DFT results

formula, system, functional, remark, result
wet-etch reaction in which aqueous OH⁻ breaks the Si-Si bond of silicon modeled as a SiH₂(SiH₃)-SiH₃ cluster, "3 further explicit waters, etchant at 1 mol/L, associative path", r2SCAN-D4/SMD//B3LYP-D4, this method missed its lab check; the change with temperature is unreliable, log10 of the pseudo-first-order Eyring rate constant per bond in s⁻¹ at 80 °C and 1 mol/L etchant 3.1
tetragonal HfO₂ (P42/nmc), "clamped to the polar phase's (111) plane at +1% biaxial strain, in its own lowest orientation", r2SCAN+rVV10, not checked against measurements, smallest pseudocubic lattice constant 5.058 Å; bpc (apc ≤ bpc ≤ cpc) 5.059 Å; longest cell edge in the pseudocubic setting 5.196 Å
"GaN (wurtzite), Lu content 33.3% of cation sites", "(0001) film at 0% biaxial strain, one quasi-random Ga32Lu16N48 cell", LDA, not checked against measurements, "static dielectric constant perpendicular to c at fixed strain 10.71; c-axis static dielectric constant, strain-clamped 13.19"
N_O in amorphous In-Ga-Zn-O (In:Ga:Zn = 4:2:3), "at an O site originally bonded to Ga at 1.85 Å, In at 2.09 Å, In at 2.14 Å, Fermi level at the conduction band minimum, against ½N2 and ½O2", HSE06, "a learned potential made the glass; not checked against measurements, and a related check on crystals missed; one site in one model; includes a lasting rearrangement of the glass", formation energy in charge state -1 4.24 eV
otherwise H-terminated Ge(001)-(2×1) with a top layer of Si, "reaction Cl* + H* → HCl(g) (recombinative desorption) at neighbouring atoms of two dimers in one row (Si-Cl and Si-H), 2.56 nm² cell", HSE06-D3(BJ)//r2SCAN+rVV10, "r2SCAN+rVV10 missed its lab check on barriers; a state with two lone dangling bonds may have a lower, spin-polarized form; the saddle may be that of another motion", "Ea 2.88 eV; backward barrier from the adsorbed products 0.00 eV; energetic span of the reaction path, desorption included (largest rise from any state to a later one) 3.14 eV"
bare (110)-oriented molybdenum surface, "C atom (bonded to 3 H and C) of intact adsorbed RuCpEt(CO)2, coverage 0.89 per nm²", r2SCAN on r2SCAN+rVV10 geometries, -, ground-state Bader charge of C 0.02 e; atoms-in-molecules (AIM) charge on C with the core vacancy present and its charge counted -1.12 e; gain in QTAIM electron population of the adsorbate due to the core hole (exaggerates the charge transfer) 0.61
a-SiO₂ slab with 4.1 surface OH per nm², "tricarbonyl(trimethylenemethane)ruthenium adsorbed on a full inhibitor layer of benzotriazole (bound by benzotriazole + OH* → C6H4N3* + H2O; 2.1 per nm²), less one molecule per cell,, 1.45 nm² cell, gas at 10 Pa", transition-state theory on HSE06-D3(BJ)//r2SCAN+rVV10, not checked against measurements; one patch of a glass that a learned potential made; the reference layer relaxed to a lower form; the slab has a lower form; with estimated vibrations, "log10(equilibrium coverage) of the molecularly adsorbed species at 250 °C, as a fraction of sites and with reactions neglected -7.0"
non-crystalline In–Ga–Zn oxide with [In]:[Ga]:[Zn] = 3:1:1, "O vacancy (charge +1; the missing O was bonded to 3 In; nearest metals In at 2.0 Å, In at 2.1 Å, In at 2.3 Å, In at 3.3 Å and Ga at 3.6 Å)", HSE06 on r2SCAN geometries, not checked against measurements; a learned potential made the glass; it may ionize in a larger cell; this form is never the stable one in HSE06, "second-moment width √M2 of the full In, Ga and H ESR hyperfine envelope 195.2 mT; square root of the second central moment of the full EPR spectrum due to In, Ga and H hyperfine interactions without the nucleus contributing most 134.7 mT; unpaired-spin participation ratio relative to the cell size (about 170 atoms) 0.105"
"F-transfer step from adsorbed CF₃C(O)CC(O)CF₂O to the Cu(111) surface, CF₃C(O)CC(O)CF₂O* → CF₃C(O)CC(O)CFO* + F*", -, r2SCAN+rVV10//rev-vdW-DF2, not checked against measurements, ΔrE for separately adsorbed species -0.44 eV
Ir substituting for Ti in amorphous TiB₂, mean over sites, PBEsol on r2SCAN geometries, not checked against measurements; a learned potential made the glass; sites were chosen for an easy hop of the host's atom, migration barrier into a neighboring Ti vacancy 1.34 eV
"H-transfer step from adsorbed CH₂OH to the Ir(111) surface, CH₂OH* → CHOH* + H*", -, rev-vdW-DF2, not checked against measurements, ΔrE for separately adsorbed species -0.31 eV
bare (0001)-oriented ruthenium surface, "Si atom (in C4H10NSi; bonded to H and N, and to 3 Ru of the surface) of reacted SiH3(NEt2) (split into C4H10NSi (on Ru) and 3 × H (on Ru)), coverage 0.99 per nm²", PBEsol ΔSCF on r2SCAN+rVV10 geometries, "its lab check passed, but had no case like this; other products may be lower", binding energy Eb of the silicon 2p3/2 level with respect to the Fermi energy after calibration to one experimental line 99.42 eV